Relaxed structures from a DFT study of Ni on In's site at the In core of the Lomer edge dislocation in InP (F-43m)

They can include metastable forms and reference structures, such as a clean host or a free molecule. Learned potentials proposed many of the starting structures, and made any amorphous part.

The defect in the dipole's cell (In279NiP280, charge -1, net moment 2 μB), relaxed in r2SCAN:
560
Lattice="20.6708 -20.9767 -2.0937 20.6722 20.9767 2.0832 0 0 16.707" pbc="T T T"
P 11.025 -5.349 -0.137
In 20.703 -18.764 -0.006
P 22.863 -17.265 -0.007
P 18.731 -17.207 -0.006
In 21.26 -12.774 -0.006
In 25.395 -12.81 -0.007
In 17.197 -12.634 -0.006
In 13.128 -12.437 -0.006
P 27.554 -11.354 -0.007
P 23.347 -11.265 -0.007
P 19.281 -11.201 -0.005
P 11.022 -11.083 -0.007
P 15.224 -11.082 -0.01
In 9.023 -6.834 -0.02
In 13.025 -6.835 -0.021
In 17.173 -6.827 -0.006
In 21.192 -6.738 -0.007
In 25.354 -6.736 -0.007
In 29.583 -6.656 -0.007
In 33.805 -6.656 -0.008
P 6.942 -5.43 -0.008
P 15.104 -5.43 -0.008
P 19.116 -5.226 -0.008
P 23.232 -5.225 -0.007
P 27.414 -5.177 -0.007
P 35.973 -5.177 -0.009
P 31.694 -5.065 -0.008
In 9.659 -1.296 -0.046
In 12.391 -1.298 -0.047
In 5.735 -0.853 0
In 16.311 -0.853 -0.002
In 1.574 -0.77 -0.001
In 20.471 -0.77 -0.006
In 24.684 -0.735 -0.006
In 38.704 -0.735 -0.01
In 28.965 -0.646 -0.008
In 34.424 -0.646 -0.009
P 20.23 -20.209 2.084
In 23.124 -15.79 2.081
In 19 -15.738 2.082
P 21.113 -14.251 2.082
P 25.284 -14.322 2.079
P 17.115 -14.074 2.081
In 19.29 -9.753 2.083
In 23.361 -9.761 2.082
In 27.548 -9.804 2.081
In 11.022 -9.674 2.081
In 15.195 -9.664 2.07
P 8.941 -8.283 2.059
P 13.104 -8.283 2.058
P 17.268 -8.251 2.082
P 25.451 -8.259 2.081
P 21.312 -8.22 2.081
P 29.621 -8.213 2.081
In 11.022 -4.137 2.061
In 7.072 -4.022 2.081
In 14.975 -4.021 2.081
In 18.894 -3.766 2.083
In 23.014 -3.739 2.082
In 27.263 -3.662 2.081
In 36.125 -3.662 2.079
In 31.694 -3.512 2.08
P 9.073 -2.576 2.087
P 12.972 -2.578 2.088
P 5.258 -2.284 2.088
P 16.788 -2.283 2.085
P 20.881 -2.223 2.084
P 25.046 -2.208 2.082
P 38.341 -2.207 2.079
P 29.364 -2.114 2.081
P 34.024 -2.114 2.08
In 8.512 1.973 2.071
In 13.532 1.974 2.069
In 4.215 2.172 2.086
In 17.83 2.172 2.081
In 22.013 2.212 2.082
In 26.102 2.254 2.082
In 37.286 2.254 2.078
In 29.918 2.762 2.081
In 33.47 2.761 2.079
P 11.022 3.191 2.082
P 6.468 3.591 2.08
P 15.577 3.59 2.077
P 19.853 3.711 2.083
P 23.985 3.769 2.082
P 27.81 4.074 2.081
P 35.578 4.074 2.079
P 31.694 4.475 2.08
In 8.944 8.001 2.086
In 13.101 8.001 2.085
In 17.321 8.167 2.084
In 21.457 8.203 2.083
In 25.518 8.343 2.081
In 29.589 8.54 2.079
P 11.023 9.599 2.086
P 15.162 9.622 2.085
P 19.369 9.711 2.084
P 23.435 9.775 2.082
P 27.492 9.894 2.076
In 17.363 14.24 2.084
In 21.525 14.239 2.082
In 25.544 14.15 2.081
P 19.484 15.751 2.083
P 23.601 15.751 2.08
In 20.7 -18.761 4.172
P 22.86 -17.262 4.171
P 18.728 -17.203 4.172
In 21.261 -12.775 4.171
In 25.398 -12.815 4.17
In 17.197 -12.633 4.168
In 13.13 -12.437 4.17
P 27.555 -11.357 4.169
P 23.35 -11.268 4.17
P 19.282 -11.202 4.171
P 11.022 -11.084 4.169
P 15.224 -11.078 4.161
In 8.958 -6.912 4.171
In 13.087 -6.911 4.169
In 17.186 -6.833 4.172
In 21.2 -6.742 4.171
In 25.358 -6.738 4.17
In 29.585 -6.657 4.169
In 33.804 -6.657 4.168
P 11.022 -5.524 4.169
P 6.933 -5.435 4.174
P 15.112 -5.436 4.174
P 19.127 -5.23 4.172
P 23.239 -5.227 4.171
P 27.417 -5.178 4.17
P 35.97 -5.178 4.168
P 31.694 -5.065 4.169
In 9.653 -1.231 4.172
In 12.392 -1.232 4.172
In 5.727 -0.854 4.175
In 16.317 -0.854 4.172
In 1.569 -0.768 4.176
In 20.476 -0.768 4.172
In 24.687 -0.734 4.171
In 38.701 -0.734 4.167
In 28.966 -0.645 4.17
In 34.422 -0.646 4.168
P 7.935 0.612 4.175
P 14.11 0.612 4.173
P 3.755 0.732 4.176
P 18.29 0.732 4.172
P 22.485 0.768 4.172
P 26.699 0.832 4.171
P 36.689 0.832 4.167
P 30.577 1.379 4.17
P 32.811 1.379 4.169
In 11.022 4.788 4.17
In 6.657 5.087 4.169
In 15.388 5.087 4.167
In 19.592 5.187 4.171
In 23.716 5.239 4.17
In 27.699 5.512 4.169
In 35.689 5.512 4.167
In 31.694 5.833 4.168
P 8.921 6.433 4.173
P 13.124 6.432 4.172
P 17.432 6.654 4.17
P 21.603 6.725 4.171
P 25.601 6.903 4.168
P 29.59 7.142 4.167
P 33.799 7.143 4.166
In 11.023 11.162 4.175
In 15.169 11.173 4.173
In 19.356 11.215 4.172
In 23.427 11.224 4.17
In 27.522 11.313 4.156
P 17.265 12.718 4.172
P 25.448 12.725 4.168
P 13.095 12.764 4.174
P 21.405 12.757 4.17
In 19.703 17.237 4.172
In 23.824 17.211 4.171
P 21.837 18.754 4.172
P 27.492 9.898 6.246
P 20.23 -20.209 6.26
In 23.123 -15.789 6.26
In 18.997 -15.734 6.261
P 21.112 -14.25 6.26
P 25.284 -14.322 6.261
P 17.113 -14.067 6.261
In 19.295 -9.755 6.26
In 23.364 -9.764 6.258
In 27.549 -9.805 6.258
In 11.022 -9.685 6.262
In 15.213 -9.687 6.26
P 8.924 -8.316 6.263
P 13.12 -8.316 6.261
P 17.273 -8.255 6.261
P 25.454 -8.26 6.258
P 21.316 -8.222 6.259
P 29.622 -8.213 6.257
In 11.022 -4.123 6.261
In 7.066 -4.021 6.263
In 14.978 -4.021 6.262
In 18.896 -3.766 6.26
In 23.016 -3.74 6.259
In 27.264 -3.663 6.258
In 36.124 -3.663 6.256
In 31.694 -3.512 6.257
P 9.069 -2.575 6.263
P 12.975 -2.576 6.264
P 5.256 -2.283 6.264
P 16.789 -2.283 6.261
P 20.882 -2.222 6.26
P 25.047 -2.207 6.259
P 38.34 -2.207 6.255
P 29.365 -2.114 6.258
P 34.023 -2.114 6.257
In 8.504 2 6.264
In 13.541 2 6.262
In 4.211 2.175 6.265
In 17.834 2.175 6.261
In 22.016 2.215 6.26
In 26.104 2.255 6.259
In 37.285 2.256 6.256
In 29.918 2.764 6.258
In 33.47 2.764 6.257
P 11.022 3.199 6.263
P 6.457 3.605 6.264
P 15.587 3.604 6.262
P 19.856 3.714 6.261
P 23.988 3.773 6.26
P 27.811 4.077 6.259
P 35.577 4.077 6.256
P 31.694 4.478 6.258
In 8.944 7.997 6.263
In 13.101 7.997 6.262
In 17.319 8.162 6.261
In 21.456 8.202 6.259
In 25.519 8.344 6.254
In 29.587 8.539 6.255
P 11.023 9.597 6.262
P 15.161 9.62 6.262
P 19.366 9.708 6.26
P 23.434 9.775 6.258
In 25.531 14.144 6.258
In 17.359 14.238 6.261
In 21.517 14.235 6.26
P 19.478 15.75 6.26
P 23.59 15.747 6.259
In 20.702 -18.763 8.349
P 22.862 -17.265 8.349
P 18.73 -17.205 8.348
In 21.26 -12.774 8.349
In 25.395 -12.81 8.348
P 27.554 -11.355 8.347
P 23.348 -11.265 8.348
In 17.186 -6.833 8.35
In 21.2 -6.742 8.348
In 25.358 -6.738 8.347
In 29.584 -6.657 8.346
In 33.804 -6.657 8.345
P 19.127 -5.23 8.349
P 23.238 -5.227 8.348
P 27.417 -5.178 8.347
P 35.97 -5.178 8.345
P 31.694 -5.065 8.346
In 20.475 -0.768 8.349
In 24.687 -0.734 8.348
In 38.701 -0.734 8.344
In 28.966 -0.645 8.346
In 34.422 -0.645 8.345
P 18.289 0.732 8.349
P 22.485 0.768 8.348
P 26.699 0.832 8.348
P 36.689 0.832 8.344
P 30.577 1.379 8.346
P 32.811 1.379 8.345
In 23.719 5.243 8.348
In 27.7 5.515 8.347
In 35.689 5.515 8.345
In 31.694 5.836 8.345
P 21.604 6.726 8.349
P 25.604 6.909 8.347
P 29.59 7.146 8.346
P 33.799 7.147 8.345
In 19.352 11.213 8.348
In 23.421 11.222 8.348
In 27.503 11.289 8.347
P 17.263 12.717 8.35
P 25.443 12.722 8.347
P 21.4 12.754 8.348
In 19.701 17.237 8.349
In 23.82 17.21 8.348
P 21.835 18.755 8.348
In 17.197 -12.633 8.354
In 13.13 -12.437 8.352
P 19.282 -11.201 8.35
P 11.022 -11.085 8.355
P 15.224 -11.078 8.36
In 8.957 -6.912 8.355
In 13.086 -6.911 8.353
P 11.021 -5.524 8.353
P 6.932 -5.435 8.351
P 15.111 -5.435 8.35
In 9.653 -1.233 8.356
In 12.391 -1.233 8.356
In 5.727 -0.854 8.353
In 16.317 -0.854 8.35
In 1.569 -0.768 8.354
P 7.935 0.611 8.353
P 14.108 0.611 8.351
P 3.755 0.732 8.353
In 11.023 4.788 8.355
In 6.656 5.087 8.359
In 15.389 5.087 8.356
In 19.593 5.188 8.35
P 8.921 6.433 8.354
P 13.124 6.432 8.353
P 17.432 6.654 8.353
In 11.023 11.161 8.351
In 15.168 11.172 8.35
P 13.095 12.764 8.35
P 20.233 -20.211 10.437
In 23.124 -15.789 10.436
In 19 -15.737 10.438
P 21.113 -14.251 10.437
P 25.282 -14.319 10.436
P 17.115 -14.074 10.44
In 19.289 -9.752 10.438
In 23.36 -9.76 10.437
In 27.547 -9.803 10.435
In 11.022 -9.674 10.442
P 17.268 -8.251 10.44
P 25.451 -8.258 10.436
P 21.311 -8.219 10.439
P 29.621 -8.212 10.435
In 7.07 -4.022 10.444
In 14.973 -4.022 10.444
In 18.892 -3.766 10.437
In 23.014 -3.74 10.436
In 27.263 -3.662 10.435
In 36.125 -3.663 10.433
In 31.694 -3.512 10.434
P 9.072 -2.578 10.44
P 12.971 -2.578 10.441
P 5.257 -2.284 10.439
P 16.786 -2.284 10.437
P 20.88 -2.223 10.437
P 25.046 -2.208 10.436
P 38.341 -2.207 10.432
P 29.364 -2.115 10.435
P 34.024 -2.114 10.433
In 4.214 2.173 10.444
In 17.831 2.173 10.439
In 22.014 2.214 10.437
In 26.103 2.255 10.436
In 37.286 2.255 10.432
In 29.918 2.764 10.434
In 33.47 2.764 10.433
P 11.023 3.191 10.444
P 6.468 3.59 10.448
P 15.577 3.59 10.446
P 19.854 3.712 10.438
P 23.986 3.772 10.436
P 27.81 4.076 10.435
P 35.578 4.076 10.432
P 31.694 4.478 10.433
In 8.944 8 10.441
In 13.101 8 10.44
In 17.321 8.167 10.439
In 21.456 8.203 10.438
In 25.519 8.343 10.44
In 29.587 8.539 10.437
P 11.023 9.599 10.44
P 15.162 9.622 10.439
P 19.369 9.711 10.439
P 23.434 9.775 10.437
P 27.492 9.897 10.446
In 25.53 14.144 10.435
In 17.359 14.238 10.438
In 21.516 14.234 10.437
P 19.478 15.75 10.437
P 23.589 15.747 10.436
In 15.195 -9.665 10.451
P 8.939 -8.286 10.464
P 13.104 -8.284 10.464
In 11.021 -4.138 10.462
In 8.513 1.973 10.458
In 13.532 1.973 10.455
In 20.704 -18.764 12.525
P 22.863 -17.265 12.524
P 18.731 -17.207 12.525
In 21.26 -12.774 12.525
In 25.395 -12.81 12.524
In 17.197 -12.634 12.527
In 13.127 -12.437 12.528
P 27.554 -11.354 12.523
P 23.347 -11.265 12.524
P 19.281 -11.201 12.526
P 11.022 -11.083 12.531
P 15.224 -11.082 12.532
In 9.017 -6.84 12.544
In 13.022 -6.837 12.543
In 17.171 -6.826 12.528
In 21.19 -6.737 12.527
In 25.353 -6.736 12.524
In 29.583 -6.655 12.523
In 33.805 -6.656 12.522
P 6.941 -5.429 12.534
P 15.101 -5.43 12.533
P 19.115 -5.226 12.528
P 23.232 -5.225 12.526
P 27.414 -5.177 12.524
P 35.973 -5.177 12.522
P 31.694 -5.065 12.522
In 5.733 -0.853 12.527
In 16.31 -0.853 12.524
In 1.573 -0.769 12.53
In 20.471 -0.769 12.525
In 24.684 -0.735 12.524
In 38.704 -0.735 12.521
In 28.965 -0.646 12.523
In 34.424 -0.646 12.522
P 7.954 0.571 12.546
P 14.088 0.571 12.544
P 3.757 0.728 12.531
P 18.286 0.728 12.527
P 22.482 0.765 12.525
P 26.697 0.83 12.524
P 36.691 0.831 12.521
P 30.577 1.378 12.522
P 32.811 1.379 12.521
In 11.023 4.789 12.53
In 6.655 5.092 12.53
In 15.39 5.092 12.527
In 19.593 5.188 12.526
In 23.716 5.239 12.525
In 27.699 5.512 12.524
In 35.689 5.512 12.522
In 31.694 5.833 12.523
P 8.921 6.434 12.529
P 13.124 6.434 12.528
P 17.434 6.657 12.527
P 21.604 6.726 12.526
P 25.601 6.903 12.526
P 29.59 7.143 12.525
P 33.799 7.143 12.523
In 11.023 11.163 12.528
In 15.169 11.174 12.527
In 19.356 11.216 12.527
In 23.427 11.225 12.525
In 27.521 11.311 12.536
P 17.265 12.718 12.527
P 25.448 12.726 12.526
P 13.095 12.765 12.528
P 21.405 12.757 12.527
In 19.703 17.237 12.526
In 23.823 17.211 12.525
P 21.836 18.754 12.525
In 9.655 -1.299 12.576
In 12.386 -1.298 12.576
P 11.018 -5.356 12.657
P 20.234 -20.212 14.612
In 23.124 -15.789 14.612
In 19 -15.738 14.613
P 21.112 -14.251 14.613
P 25.282 -14.319 14.612
P 17.115 -14.074 14.614
In 19.288 -9.752 14.614
In 23.36 -9.76 14.613
In 27.547 -9.803 14.612
In 11.022 -9.665 14.616
In 15.192 -9.662 14.614
P 8.936 -8.282 14.617
P 13.107 -8.282 14.615
P 17.268 -8.251 14.614
P 25.451 -8.258 14.612
P 21.31 -8.22 14.613
P 29.621 -8.212 14.611
Ni 11.023 -4.273 14.612
In 7.177 -4.004 14.617
In 14.868 -4.004 14.617
In 18.842 -3.762 14.614
In 22.993 -3.737 14.613
In 27.256 -3.661 14.612
In 36.133 -3.662 14.61
In 31.694 -3.511 14.611
P 9.339 -2.807 14.62
P 12.705 -2.807 14.619
P 5.332 -2.292 14.617
P 16.713 -2.292 14.615
P 20.845 -2.23 14.613
P 25.033 -2.21 14.612
P 38.355 -2.21 14.609
P 29.36 -2.116 14.611
P 34.028 -2.116 14.61
In 8.504 1.988 14.617
In 13.541 1.988 14.615
In 4.214 2.173 14.618
In 17.831 2.173 14.614
In 22.012 2.213 14.613
In 26.102 2.254 14.612
In 37.287 2.254 14.609
In 29.918 2.762 14.611
In 33.47 2.761 14.61
P 11.022 3.195 14.616
P 6.462 3.6 14.617
P 15.583 3.599 14.615
P 19.853 3.712 14.614
P 23.985 3.77 14.613
P 27.81 4.074 14.612
P 35.578 4.074 14.61
P 31.694 4.475 14.61
In 8.944 8.001 14.617
In 13.101 8.001 14.616
In 17.321 8.167 14.615
In 21.457 8.203 14.614
In 25.519 8.343 14.614
In 29.589 8.54 14.613
P 11.023 9.6 14.616
P 15.162 9.622 14.616
P 19.369 9.711 14.615
P 23.435 9.776 14.613
P 27.492 9.894 14.618
In 17.363 14.241 14.616
In 21.525 14.24 14.616
In 25.544 14.15 14.614
P 19.484 15.751 14.615
P 23.6 15.751 14.616
P 7.956 0.572 16.689
P 14.091 0.573 16.687
P 3.759 0.727 16.705
P 18.287 0.728 16.701
P 22.482 0.765 16.701
P 26.697 0.83 16.7
P 36.692 0.83 16.697
P 30.577 1.378 16.699
P 32.811 1.377 16.698
In 11.022 4.789 16.703
In 6.655 5.092 16.705
In 15.39 5.092 16.703
In 19.593 5.188 16.702
In 23.716 5.239 16.701
In 27.699 5.512 16.7
In 35.689 5.512 16.698
In 31.694 5.832 16.699
P 8.921 6.435 16.705
P 13.124 6.434 16.704
P 17.434 6.657 16.703
P 21.604 6.726 16.702
P 25.601 6.902 16.701
P 29.59 7.141 16.699
P 33.799 7.141 16.698
In 11.023 11.163 16.705
In 15.17 11.174 16.704
In 19.356 11.216 16.703
In 23.428 11.225 16.701
In 27.523 11.314 16.701
P 17.266 12.718 16.703
P 25.449 12.726 16.701
P 13.095 12.765 16.704
P 21.406 12.757 16.702
In 19.723 17.24 16.703
In 23.875 17.214 16.702
P 21.871 18.747 16.702
